[rSCAN] Ta2NbN3 (No. 26), neutral B interstitial (B_i), relative to the pure elements, supercell of 24 atoms (remark: doubtful: it includes the strain energy of another functional's geometry): formation energy = 4.46 eV
[MACE-MPA-0 (machine-learned potential)] CuO (P42/mmc), neutral O vacancy, 32-atom cell, O-rich: formation energy = 2.10 eV
[MACE-MPA-0 (machine-learned potential)] Hf2ZrTiO8 (Pm), neutral Hf vacancy (site 1 of 2), 24-atom cell, from the pure elements: formation energy = 14.42 eV
[LDA] CaPd2P2 (I4/mmm), neutral Pd vacancy, 25-atom cell, from the pure elements (remark: doubtful: it includes the strain energy of another functional's geometry): formation energy = 1.32 eV
[LDA] WMoN2 (No. 156), neutral C interstitial (C_i), relative to the pure elements, supercell of 36 atoms: formation energy = 1.07 eV
[SevenNet-l3i5 (machine-learned potential)] Ba3MgNb2O9 (No. 164), neutral vacancy on the Ba sublattice (V_Ba) (site 1 of 2), relative to the pure elements, supercell of 30 atoms: formation energy = 8.53 eV
[PBE] Au2Cu (No. 164), neutral N interstitial (N_i), in the gold-rich limit, using a cell of 27 atoms: formation energy = 2.74 eV
[rev-vdW-DF2] HfZrS2Te2 (No. 6), neutral H interstitial (H_i), relative to the pure elements, supercell of 24 atoms: formation energy = 0.86 eV
[r2SCAN] c-Si, neutral Li interstitial (Li_i), relative to the pure elements, supercell of 54 atoms: formation energy = 0.38 eV
[PBE] HgZn2Sn3P6 (No. 115), neutral vacancy on the Sn sublattice (V_Sn) (site 2 of 2), relative to the pure elements, supercell of 24 atoms: formation energy = 4.29 eV
[PET-OMAD-S (machine-learned potential)] TaNbP2 (No. 8), neutral vacancy on the P sublattice (V_P) (site 2 of 6), relative to the pure elements, supercell of 36 atoms: formation energy = 4.33 eV
[SevenNet-l3i5 (machine-learned potential)] SnSiGe2 (No. 156), neutral Ge on the Sn site (Ge_Sn) (next to 4 Ge), relative to the pure elements, supercell of 32 atoms: formation energy = -0.06 eV
[MACE-MPA-0 (machine-learned potential)] Zr4S2Se3Te3 (No. 156), neutral vacancy on the Zr sublattice (V_Zr) (site 1 of 4), relative to the pure elements, supercell of 48 atoms (remark: doubtful: it includes the strain energy of another functional's geometry): formation energy = 3.91 eV
[LAK] ZnAl2O4 spinel (No. 227), neutral vacancy on the Zn sublattice (V_Zn), relative to the pure elements, supercell of 28 atoms (remark: doubtful: it includes the strain energy of another functional's geometry): formation energy = 7.07 eV
[PBEsol] Si5C3 (No. 215), neutral vacancy on the C sublattice (V_C), in the carbon-rich limit, using a cell of 32 atoms: formation energy = -0.69 eV
[PET-MAD-S 1.6+D3(BJ) (machine-learned potential)] GaAl5As6 (No. 8), neutral H interstitial (H_i), relative to the pure elements, supercell of 36 atoms: formation energy = 1.64 eV
[LDA] rock-salt HfN (Fm-3m), neutral N interstitial, 32-atom cell, Hf-rich (remark: doubtful: it includes the strain energy of another functional's geometry): formation energy = 6.75 eV
[PBEsol] Ge3Si3N8 (No. 146), neutral H interstitial (H_i), relative to the pure elements, supercell of 28 atoms: formation energy = 2.25 eV
[PBE+D3(BJ)] WMoS2Se2 (No. 1), neutral vacancy on the Se sublattice (V_Se) (site 2 of 4), relative to the pure elements, supercell of 24 atoms (remark: doubtful: it relaxed to a cell whose proportions differ from the given one's by over 8%): formation energy = 3.01 eV
[PBEsol] monoclinic NbTe2 (No. 12), neutral vacancy on the Te sublattice (V_Te) (site 3 of 3), in the niobium-rich limit, using a cell of 27 atoms: formation energy = 2.30 eV
[MACE-MPA-0+D3(BJ) (machine-learned potential)] Mo4SSe4Te3 (No. 156), neutral Se on the S site (Se_S), relative to the pure elements, supercell of 48 atoms: formation energy = 0.25 eV
[PBEsol] SrHfCu10 (No. 191), neutral vacancy on the Cu sublattice (V_Cu) (site 1 of 3), relative to the pure elements, supercell of 36 atoms: formation energy = 1.44 eV
[optB88-vdW] Sc2Ta2Al3 (No. 65), neutral Ta on the Al site (Ta_Al), relative to the pure elements, supercell of 28 atoms (remark: doubtful: it includes the strain energy of another functional's geometry): formation energy = 1.71 eV
[rVV10] Mo4SSe7 (P3m1), neutral H interstitial, 36-atom cell, from the pure elements: formation energy = 1.11 eV
[r2SCAN] 2H-WS2, neutral W on the S site (W_S), in the tungsten-rich limit, using a cell of 24 atoms (remark: doubtful: it includes the strain energy of another functional's geometry): formation energy = 5.11 eV
[PBE+D3] MgCdZnO3 (No. 156), neutral vacancy on the Cd sublattice (V_Cd), relative to the pure elements, supercell of 24 atoms (remark: doubtful: it includes the strain energy of another functional's geometry): formation energy = 4.20 eV
[PBE+D4] A7 Sb, neutral N interstitial (N_i), relative to the pure elements, supercell of 32 atoms (remark: doubtful: it includes the strain energy of another functional's geometry): formation energy = 2.01 eV
[MACE-MPA-0 (machine-learned potential)] anatase HfO2, neutral vacancy on the O sublattice (V_O), in the oxygen-rich limit, using a cell of 30 atoms: formation energy = 5.89 eV
[r2SCAN] cuprostibite (Cu2Sb), neutral N interstitial (N_i), in the antimony-rich limit, using a cell of 24 atoms (remark: doubtful: it includes the strain energy of another functional's geometry): formation energy = 2.54 eV
[SevenNet-0+D3(BJ) (machine-learned potential)] HfSSe (No. 156), neutral vacancy on the Se sublattice (V_Se), relative to the pure elements, supercell of 27 atoms: formation energy = 2.69 eV
[r2SCAN] WGeSi (No. 107), neutral vacancy on the Si sublattice (V_Si), relative to the pure elements, supercell of 27 atoms (remark: doubtful: it includes the strain energy of another functional's geometry): formation energy = 1.88 eV
[SevenNet-l3i5 (machine-learned potential)] Ga3Al2As5 (No. 160), neutral vacancy on the Al sublattice (V_Al) (site 2 of 2), relative to the pure elements, supercell of 40 atoms: formation energy = 2.47 eV